Calculated properties

[DFT-r2SCAN] PdCu2Sn [P-6m2, #187]: mean atomic volume = 17 Å³ per atom
[DFT-PBE] SnCuO2, nanosheet, uniaxial strain εxx = -0.8%, x ∥ shortest lattice vector: strain-induced change in total energy = 0.417 meV/atom, uniaxial membrane stress (negative in compression) = -0.455 N/m
[GW (G0W0@LDA)] tetragonal lead titanate: calculated lowest direct band-gap energy E_dir = 4.399 eV
[DFT-r2SCAN] KLuAg8Sb4 [C2/m, #12], P = 3 GPa: average DOS within approximately ±0.4 eV of the Fermi level = 0.166 states/eV per atom